Computed values

- CrV2CN2 (space group Fmmm): LDA net spin moment 0.00 μB/atom